Computed values

With r2SCAN meta-GGA, we obtain for monoclinic yttrium aluminum sulfide (Y6AlS5) (space group #12) a single-crystal elastic constant C46 of 23.3 GPa.
Calculations on trigonal barium manganese tungsten oxide (BaMnWO6) (space group #149) with r²SCAN+U yield a NN Mn–O separation of 1.90 Å, a NN W–O separation of 1.92 Å and a NN Ba–O separation of 2.69 Å.
Calculations on monoclinic yttrium vanadium oxide (Y2VO5) (space group #15) with r²SCAN+U yield a single-crystal elastic constant C46 of 14.0 GPa.
With r²SCAN+rVV10, we obtain for CsRbSiTe3 (space group C2/m) a heat of formation of -0.82 eV per atom.
With r2SCAN meta-GGA, we obtain for cubic ZrTiCu2 intermetallic (space group #225) a B0 of 129 GPa.
With r2SCAN meta-GGA, we obtain for LiBaPO4 (space group P31c) a Bader volume averaged over Li sites of 2.9 Å^3, a Bader volume averaged over Ba sites of 25.1 Å^3, a Bader volume averaged over P sites of 2.8 Å^3 and a Bader volume averaged over O sites of 16.6 Å^3.
Calculations on monoclinic lanthanum rhodium telluride (La2RhTe) (space group #11) with r²SCAN+rVV10 yield a mean atomic volume of 29.3 A^3/atom.
With r2SCAN meta-GGA, we obtain for trigonal titanium tantalum aluminum nitride (Ti3TaAl2N2) (space group #156) a shear modulus of 127 GPa, an elastic modulus (E) of 308 GPa, a Poisson ratio of 0.22, a density of 6.37 g/cm³, a bulk modulus (K) of 182 GPa and a universal anisotropy of 0.06.
Calculations on La6RuTe5 (space group C2/m) with r²SCAN+rVV10 yield a mean atoms-in-molecules (AIM) charge on La of 1.48 e, a mean atoms-in-molecules (AIM) charge on Ru of -2.22 e and a mean atoms-in-molecules (AIM) charge on Te of -1.33 e.
Calculations on monoclinic PtAg2Au4 intermetallic (space group #12) with r2SCAN meta-GGA yield a mean atoms-in-molecules (AIM) charge on Pt of -0.16 e, a mean atoms-in-molecules (AIM) charge on Ag of 0.24 e and a mean atoms-in-molecules (AIM) charge on Au of -0.08 e.
With r²SCAN+U+rVV10 shifted to the HSE06 gap, we obtain for trigonal nickel platinum chloride (NiPtCl6) (space group #163) a no(589 nm) of 2.29 and a refractive index along the c axis at 589 nm of 2.21.
With r2SCAN meta-GGA, we obtain for monoclinic La3Pt3Ga intermetallic (space group #12) a heat of formation of -1.16 eV per atom.